Simulation summary

Task: estimate the GGA-PBEsol result for the band of the rock of CH3 bonded to C (mixed with the rock of CH3 bonded to N; one mode per cell) at the reacting site after the step (O)2Hf(NEtMe)2* + H2O → (O)2Hf(NEtMe)(OH)* + HNEtMe (earlier: Hf(NEtMe)4 binds at O-H and loses NEtMe as HNEtMe, then the grafted group loses NEtMe as HNEtMe to another O-H) on amorphous SiO$_{2}$ with a surface OH density of 4.1 nm⁻² (A$_{cell}$ = 1.5 nm²) (remark: not checked against measurements; one small patch, and a learned potential made the glass; the product may have lower forms; rough, from few k-points).
Answer: IR intensity per cell summed over both in-plane directions 0.4 km/mol